Simulation summary

Q: What does LDA (VWN) give for cubic LaCuO3?
A: The electronic density of states near the Fermi level (within about 0.2 eV) is 0.229 states/eV per atom.